Simulation summary

1. Au₂SO₄ (gold(I) sulfate) in Fddd, No. 70, free-standing 2D crystal, 2 layers: DFT-HSE06 electron affinity 3.61 eV
2. Hg2Zn3S4Se in Imm2, (010) surface, 7.9 Å film: DFT-PBEsol electron affinity 4.41 eV
3. tetragonal hafnium oxide(100), 7.1 Å film: HSE06@PBE electron affinity 1.49 eV [experiment: HfO2 (phase not stated): electron affinity 2.7 eV]
4. HfZrO₄ (HZO) in Pc, No. 7, (010)-oriented surface, 10.1 Å film: SCAN electron affinity 3.54 eV
5. GaAlN₂, (112̄0) slab, about 8 Å thick: RPBE electron affinity 3.35 eV
6. HfSSe in P3m1, No. 156, free-standing 2D crystal, 1 layer: DFT-r2SCAN (remark: doubtful) electron affinity 4.96 eV
7. GaAlO3 in R-3, (11-20) surface, 9.8 Å film: PW91 electron affinity 4.89 eV
8. Mg₄SiGe(112̄0) in R3̄m, No. 166, 9.0 Å film: DFT-PBE electron affinity 3.37 eV
9. 4H-SnS2 in P63mc, sheet, 3 layers: HSE06@PBE electron affinity 5.09 eV [experiment: SnS2 (P-3m1): electron affinity 4.16 eV (single crystal, 300 K, slight surface contamination, possible band bending, XPS and IPES)]
10. Al₂CTe, (112̄0) slab, about 7 Å thick (on the ordered crystal's own axes): DFT (LDA) electron affinity 4.05 eV
11. SnGeO4 in P2/c, (001) surface, 7.6 Å film: PBE+D3(BJ) electron affinity 6.50 eV
12. Sb₄S₃Te₃ in Cm, No. 8, free-standing 2D crystal, 1 layer: PBE+D3(BJ) (remark: doubtful) electron affinity 4.17 eV